{"formula": "SiOCN (amorphous, 11 at% H, model formula Si40O40N18C10H14)", "case": "reaction Si-O + H2 → Si-H + H-O of one molecule with one Si-O bond, single representative site, bond length 1.63 Å, bond angle 126° at the leaving O, nearest neighbors 2 O, 1 N and 1 C for the attacked Si and 2 Si for the leaving O", "xc": "r²SCAN+rVV10", "remark": "barely checked against measurements; the glass is a bond-switching model; probably about 0.2 eV too low, to judge by coupled cluster on molecules; the attacked bond doesn't fully break", "transition-state energy relative to the gas-phase molecule and pristine glass [eV]": 2.77, "E_act with respect to the molecule's most favorable state next to the bond [eV]": 2.89}
{"formula": "amorphous SiO2 with 4.1 OH/nm²", "case": "reaction O-[C3H9Si]* + MoO2Cl2 → O-MoO2Cl* + [C3H9Si]Cl at a full inhibitor layer of (diethylamino)trimethylsilane (bound by SiMe3(NEt2) + H* → SiC3H9* + C4H11N; 2.8 per nm²), less one molecule per cell,, 1.45 nm² supercell", "xc": "r²SCAN+rVV10", "remark": "not checked against measurements; one patch of a glass that a learned potential made; the slab has a lower form", "transition-state level, with the zero of energy at the separated reactants [eV]": 0.92, "reaction barrier from the adsorbed state [eV]": 1.48, "energy change of reaction from isolated reactants to adsorbed products [eV]": -0.43, "overall reaction energy, separated reactants to separated products [eV]": 0.21}
{"formula": "amorphous Si3N4, surface groups: 4.3 NH2/nm² + 4.3 NH/nm²", "case": "reaction RuO4 → RuO4* (in which the surface's Si-N bond parts) at a full inhibitor layer of acetic acid (bound by AcOH + NH2* → C2H3O2* + NH3; 4.3 per nm²), 1.16 nm² supercell", "xc": "rev-vdW-DF2//r²SCAN+rVV10", "remark": "not checked against measurements; from a constrained structure, not a true saddle; its edge-sharing tetrahedra may be unusually reactive; its electronic state is in doubt; one patch of a glass that a learned potential made; the slab has a lower form", "transition-state level, with the zero of energy at the separated reactants [eV]": 3.73, "reaction barrier from the adsorbed state [eV]": 4.27, "increase in TS energy caused by the inhibitor, relative to the uninhibited surface, each at its best site [eV]": 3.40}
{"formula": "bare C54-TiSi2(001)", "case": "reaction MoO2Cl2 → MoOCl2* + O* at a full inhibitor layer of 3-hexyne (bound by hexyne → C6H9* + H*; 2.6 per nm²), 1.57 nm² cell", "xc": "optB88-vdW//r²SCAN+rVV10", "remark": "not checked against measurements; from a constrained structure, not a true saddle; its electronic state is in doubt; the slab has a lower form", "transition-state level, with the zero of energy at the separated reactants [eV]": -2.03, "reaction barrier from the adsorbed state [eV]": 0.92, "increase in TS energy caused by the inhibitor, relative to the uninhibited surface, each at its best site [eV]": 2.91}
{"formula": "clean (0001) facet of Ru", "case": "reaction Ru(tmm)(CO)3 → C7H5O3Ru* + H* (by C-H scission; Ru(tmm)(CO)3 = tricarbonyl(trimethylenemethane)ruthenium) at a full inhibitor layer of ethanethiol (bound by EtSH → C2H5S* + ½ H2; 6.3 per nm²), 1.57 nm² supercell", "xc": "rev-vdW-DF2//r²SCAN+rVV10", "remark": "not checked against measurements; a higher saddle may lie on the way; the inhibitors move aside, over an unknown barrier", "transition-state level, with the zero of energy at the separated reactants [eV]": 2.83, "reaction barrier from the adsorbed state [eV]": 3.11, "increase in TS energy caused by the inhibitor, relative to the uninhibited surface, each at its best site [eV]": 5.86}
{"formula": "amorphous Zn2SiO4", "case": "reaction Zn-O + H2O → Zn-OH + H-O of one molecule with one Zn-O bond, at one 2.09 Å bond picked for a low product, with the attacked Zn bonded to 4 O, and the leaving O to 1 Si and 2 Zn at angles of 97° and 137° to the bond", "xc": "rev-vdW-DF2 on r²SCAN+rVV10 geometries", "remark": "barely checked against measurements; a learned potential made the glass; probably about 0.2 eV too low, to judge by coupled cluster on molecules; the search is unsure in glasses with a metal; a higher saddle may lie on the way", "transition-state energy relative to the gas-phase molecule and pristine glass [eV]": -0.07, "E_act with respect to the molecule's most favorable state next to the bond [eV]": 0.80}
{"formula": "amorphous Al2O3 with 7.2 OH/nm²", "case": "reaction O-H* + MoO2Cl2 → O-MoO2Cl* + HCl at a full inhibitor layer of ethanethiol (bound by EtSH + OH* → C2H5S* + H2O; 4.5 per nm²), less one molecule per cell,, 1.11 nm² supercell", "xc": "rev-vdW-DF2//r²SCAN+rVV10", "remark": "not checked against measurements; one patch of a glass that a learned potential made; the slab has a lower form", "transition-state level, with the zero of energy at the separated reactants [eV]": -0.42, "reaction barrier from the adsorbed state [eV]": 0.56, "energy change of reaction from isolated reactants to adsorbed products [eV]": -0.66, "overall reaction energy, separated reactants to separated products [eV]": -0.48}
{"formula": "borophosphosilicate glass with three B and two P to 14 Si (modelled as Si28B6P4O75)", "case": "reaction P-O + H2 → P-H + H-O of one molecule with one P-O bond, mean over 3 typical bonds", "xc": "r²SCAN+rVV10", "remark": "barely checked against measurements; the glass is a bond-switching model; probably about 0.2 eV too low, to judge by coupled cluster on molecules; the H passes by way of another atom; at some sites a higher saddle may lie on the way", "transition-state energy relative to the gas-phase molecule and pristine glass [eV]": 2.15, "E_act with respect to the molecule's most favorable state next to the bond [eV]": 2.13}
{"formula": "amorphous MoO3 with 4.1 OH per nm² (a model of molybdenum's native oxide)", "case": "reaction O-H* + HfCl4 → O-HfCl3* + HCl at a full inhibitor layer of 3-hexyne (bound by hexyne + H* → C6H11*; 2.7 per nm²), less one molecule per cell,, 1.46 nm² cell", "xc": "r²SCAN+rVV10", "remark": "not checked against measurements; a surface atom is drawn up, over an unknown barrier; from a constrained structure, not a true saddle; one patch of a glass that a learned potential made; the products lie above the transition state", "transition-state level, with the zero of energy at the separated reactants [eV]": -0.74, "increase in TS energy caused by the inhibitor, relative to the uninhibited surface, each at its best site [eV]": -0.06}
{"formula": "clean (111) facet of Pt", "case": "reaction [C5H6O2]H* + Hf(NMe2)4 → [C5H6O2]Hf(NMe2)3* + HNMe2 (Hf(NMe2)4 = tetrakis(dimethylamido)hafnium) at a full inhibitor layer of acetylacetone (enol) (bound by Hacac → C5H7O2* + ½ H2; 2.4 per nm²), 1.67 nm² supercell", "xc": "rev-vdW-DF2//r²SCAN+rVV10", "remark": "not checked against measurements", "transition-state level, with the zero of energy at the separated reactants [eV]": -0.59, "reaction barrier from the adsorbed state [eV]": 0.10, "energy change of reaction from isolated reactants to adsorbed products [eV]": -1.99, "overall reaction energy, separated reactants to separated products [eV]": -1.34}
{"formula": "amorphous HfO2 with 6.7 OH/nm²", "case": "reaction O-[C3H9Si]* + Hf(NMe2)4 → O-Hf(NMe2)3* + [C3H9Si]NMe2 (Hf(NMe2)4 = tetrakis(dimethylamido)hafnium) at a full inhibitor layer of (dimethylamino)trimethylsilane (bound by SiMe3(NMe2) + H* → SiC3H9* + C2H7N; 2.5 per nm²), 1.19 nm² supercell", "xc": "ωB97M-V//r²SCAN+rVV10", "remark": "not checked against measurements; an unconfirmed saddle; one patch of a glass that a learned potential made; other bonds change too", "transition-state level, with the zero of energy at the separated reactants [eV]": 0.65, "reaction barrier from the adsorbed state [eV]": 1.75}
{"formula": "otherwise H-passivated 4H-SiC(0001)", "case": "reaction NH3(g) → NH2* + H* (dissociative adsorption) at two neighbouring top atoms (bare Si and bare Si), 0.98 nm² surface cell", "xc": "r²SCAN+rVV10", "remark": "this method missed its lab check on barriers; a spin crossing wasn't calculated; its electronic state is in doubt", "ΔE‡ measured from the infinitely separated reactants [eV]": -1.68}
{"formula": "amorphous Ta2O5 with 4.7 OH per nm²", "case": "reaction [C2H5O]* + MoCl5 → Cl* + [C2H5O]MoCl4 at a full inhibitor layer of ethanol (bound by EtOH + OH* → C2H5O* + H2O; 4.7 per nm²), 1.27 nm² cell", "xc": "rev-vdW-DF2//r²SCAN+rVV10", "remark": "not checked against measurements; a higher saddle may lie on the way; from a constrained structure, not a true saddle; one patch of a glass that a learned potential made; the products lie above the transition state; the slab has a lower form; the top may be a constrained point on the way into the layer", "transition-state level, with the zero of energy at the separated reactants [eV]": -0.29}
{"formula": "clean (110) facet of W", "case": "reaction [C5H7O2]* + Mo(C6H6)2 → [C5H7O2]Mo(C6H6)* + C6H6 at a full inhibitor layer of acetylacetone (enol) (bound by Hacac → C5H7O2* + ½ H2; 2.7 per nm²), 1.48 nm² supercell", "xc": "r²SCAN+rVV10", "remark": "not checked against measurements; a structure isn't fully relaxed; from a constrained structure, not a true saddle", "transition-state level, with the zero of energy at the separated reactants [eV]": 1.60}
{"formula": "clean Si(001)-(2×1) with one P atom in the nearest equivalent top-layer site not bonded to the reaction site", "case": "reaction AsH3(g) → AsH2* + H* (dissociative adsorption) at the two atoms of one dimer (bare Si and bare Si), 2.36 nm² surface cell", "xc": "RPBE//r²SCAN+rVV10", "remark": "r2SCAN+rVV10 missed its lab check on barriers", "ΔE‡ measured from the infinitely separated reactants [eV]": 0.12, "reverse barrier [eV]": 2.05}
{"formula": "clean (111) facet of Cu", "case": "reaction [C6H6N]* + Hf(MeCp)2Me(OMe) → Me* + [C6H6N]Hf(MeCp)2(OMe) (Hf(MeCp)2Me(OMe) = methoxo(methyl)bis(methylcyclopentadienyl)hafnium) at a full inhibitor layer of aniline (bound by aniline → C6H6N* + ½ H2; 5.4 per nm²), 1.48 nm² supercell", "xc": "optB88-vdW//r²SCAN+rVV10", "remark": "not checked against measurements; a surface atom is drawn up, over an unknown barrier; an inhibitor lifts off the surface, over an unknown barrier; from a constrained structure, not a true saddle; its electronic state is in doubt", "transition-state level, with the zero of energy at the separated reactants [eV]": 1.62, "reaction barrier from the adsorbed state [eV]": 2.44}
{"formula": "bare Mo(110)", "case": "reaction SiH2(NEt2)2 → C8H21N2Si* + H* (by C-H scission; SiH2(NEt2)2 = bis(diethylamino)silane), 1.12 nm² cell", "xc": "RPBE//r²SCAN+rVV10", "remark": "r2SCAN+rVV10 missed its lab check on barriers", "transition-state level, with the zero of energy at the separated reactants [eV]": -0.40}
{"formula": "bare TiN(100) slab", "case": "reaction [C4H10N]* + MoCl5 → Cl* + [C4H10N]MoCl4 at a full inhibitor layer of butylamine (bound by BuNH2 → C4H10N* + ½ H2; 5.6 per nm²), 1.78 nm² supercell", "xc": "r²SCAN+rVV10", "remark": "not checked against measurements; from a constrained structure, not a true saddle; the top may be a constrained point on the way into the layer", "transition-state level, with the zero of energy at the separated reactants [eV]": -1.21}
{"formula": "non-crystalline Na2Si2O5", "case": "reaction Na-O + H2O → Na-OH + H-O of one molecule with one Na-O bond, at one 2.48 Å bond chosen for a low-lying TS, where the attacked Na has 4 O neighbors and the leaving O has 1 Si and 3 Na, at 96°, 120° and 121° to the bond", "xc": "rev-vdW-DF2 on r²SCAN+rVV10 geometries", "remark": "barely checked against measurements; a learned potential made the glass; other bonds change too; probably about 0.2 eV too low, to judge by coupled cluster on molecules; the search is unsure in glasses with a metal; leaves out any barrier to the bond's final parting; includes a lasting rearrangement of the glass", "transition-state energy relative to the gas-phase molecule and pristine glass [eV]": -0.54}
{"formula": "m-ZrO2(-111) hydroxylated with 4.5 bridging OH nm⁻²", "case": "reaction [C4H10O3P]H* + Ru(EtCp)2 → [C4H10O3P]Ru(EtCp)* + EtCpH (Ru(EtCp)2 = bis(ethylcyclopentadienyl)ruthenium) at a full inhibitor layer of butylphosphonic acid (bound by BuPO3H2 + OH* → PC4H10O3* + H2O; 4.5 per nm²), 1.33 nm² supercell", "xc": "optB88-vdW//r²SCAN+rVV10", "remark": "not checked against measurements; the reference layer relaxed to a lower form", "transition-state level, with the zero of energy at the separated reactants [eV]": 2.03, "reaction barrier from the adsorbed state [eV]": 3.12, "energy change of reaction from isolated reactants to adsorbed products [eV]": 1.06, "overall reaction energy, separated reactants to separated products [eV]": 2.33}
{"formula": "clean (0001) facet of Co", "case": "reaction Hf(NMe2)4 → Hf(NMe2)3* + NMe2* (Hf(NMe2)4 = tetrakis(dimethylamido)hafnium) at a full inhibitor layer of 3-hexyne (bound by hexyne → C6H9* + ½ H2; 3.4 per nm²), less one molecule per cell,, 1.47 nm² supercell", "xc": "r²SCAN+rVV10", "remark": "not checked against measurements; from a constrained structure, not a true saddle", "transition-state level, with the zero of energy at the separated reactants [eV]": 1.21, "reaction barrier from the adsorbed state [eV]": 2.10}
{"formula": "hydrogenated amorphous silicon nitride (a-SiN:H, 20 at.% H, Si44N62H26 supercell)", "case": "reaction Si-H + HF → Si-F + H2 of one molecule with one Si-H bond, attack at Si with bonds of 1.48 Å to H and 1.71, 1.76 and 1.79 Å to N, leaving H attached to 1 Si, at one 1.48 Å bond selected for a low-energy TS", "xc": "r²SCAN+rVV10", "remark": "barely checked against measurements; the glass is a bond-switching model; other bonds change too; probably about 0.2 eV too low, to judge by coupled cluster on molecules; the highest of 2 saddles; a higher saddle may lie on the way", "transition-state energy relative to the gas-phase molecule and pristine glass [eV]": 0.86, "E_act with respect to the molecule's most favorable state next to the bond [eV]": 1.79}
{"formula": "fluorosilicate glass (SiOF) with 7% F (modelled as Si36F8O68)", "case": "reaction Si-O + HCl → Si-Cl + H-O of one molecule with one Si-O bond, at one 1.62 Å bond picked for a low transition state, with the attacked Si bonded to 4 O, and the leaving O to 2 Si at an angle of 131° to the bond", "xc": "PBE0-D3(BJ) on r²SCAN+rVV10 geometries", "remark": "barely checked against measurements; the glass is a bond-switching model; probably about 0.2 eV too low, to judge by coupled cluster on molecules; leaves out any barrier to the bond's final parting; a higher saddle may lie on the way", "transition-state energy relative to the gas-phase molecule and pristine glass [eV]": 0.90, "E_act with respect to the molecule's most favorable state next to the bond [eV]": 1.20}